When bilayer CaCl2 with CdI2-type layers in parallel AbC AbC registry (stacking notation starts at the bottom, capitals mark anions) is calculated with LDA (remark: not checked against measurements), the Ev vs. top-surface vacuum level is -8.138 eV and the conduction band minimum relative to the top vacuum level is -2.938 eV. When AbbA–BccB–CbbC–BccB-stacked 4L GaS (stacking notation starts at the bottom, capitals mark anions) is calculated with rev-vdW-DF2 with spin-orbit coupling (remark: not checked against measurements), the E_VBM − E_vac (top-side vacuum, k at 0.10 of Γ→K) is -5.934 eV, the layer-resolved VBM weight (layer 1, numbered bottom to top) is 14 %, the layer-resolved VBM weight (layer 2, numbered bottom to top) is 37 %, the layer-resolved VBM weight (layer 3, numbered bottom to top) is 36 %, the layer-resolved VBM weight (layer 4, numbered bottom to top) is 13 % and the conduction band edge at Γ with respect to the vacuum level above the slab is -4.175 eV. When a bilayer of ZrSSe (Se-Zr-S from the bottom) on PtSe2 in AbC AcB stacking (bottom-up stacking notation, uppercase anions, strained into a commensurate 1×1 cell) is calculated with HSE06 on r²SCAN+rVV10 geometries (remark: not checked against measurements), the valence-band maximum (VBM) at Γ vs. vacuum above the slab is -5.983 eV, the layer-resolved VBM weight (layer 1, numbered bottom to top) is 99 %, the layer-resolved VBM weight (layer 2, numbered bottom to top) is 1 %, the E_CBM(M) − E_vac (top side) is -5.005 eV, the proportion of the conduction-band-edge state localised in layer 1 from the bottom is 1 % and the proportion of the conduction-band-edge state localised in layer 2 from the bottom is 99 %. We ran rev-vdW-DF2 on a van der Waals heterostructure of monolayer ZrSe2 on polar monolayer Al2Se3 (α-In2Se3 structure) (1×1 on 1×1, polar layer lattice-matched by strain and polarized toward ZrSe2, contact on its tetrahedral side) (remark: not checked against measurements; rough, as the gap is nearly or fully closed) and found that its Ev vs. top-surface vacuum level is -5.359 eV and its conduction band minimum relative to the top vacuum level is -5.363 eV. We ran optB86b-vdW on a 180°-twisted heterobilayer of MgBr2 atop ZrSe2 with the stacking sequence AbC AcB (bottom-up stacking notation, uppercase anions, strained into a commensurate 1×1 cell) (remark: not checked against measurements) and found that its Ev vs. top-surface vacuum level is -5.622 eV and its conduction band minimum relative to the top vacuum level is -5.142 eV. When single-layer SnS-type Ge2SSe with upper Ge/S and lower Ge/Se atoms (initialized with a polar distortion and relaxed) is calculated with PBEsol with spin-orbit coupling (remark: not checked against measurements), the EV − E_vac(top) at 0.80 along Γ→X is -4.412 eV and the conduction-band minimum (CBM) located 0.81 of the way from Γ to Y, measured from the upper-surface vacuum level is -3.426 eV. When a bilayer of ZrSSe (Se-Zr-S from the bottom) on GaSe in AbbA BcA stacking (sites lettered from the bottom, anions in capitals, strained to a common lattice) is calculated with LDA (remark: not checked against measurements), the Ev vs. top-surface vacuum level is -5.875 eV and the conduction band minimum relative to the top vacuum level is -5.391 eV. We ran r²SCAN+rVV10 on an SnS-type monolayer of SnGeTe2 (Ge and Te above, Sn and Te below) (relaxed from a polar start) (remark: not checked against measurements) and found that its EV − E_vac(top) at 0.80 along Γ→X is -4.486 eV and its conduction band minimum relative to the vacuum above (at 0.12 of the way from Y to S) is -3.509 eV.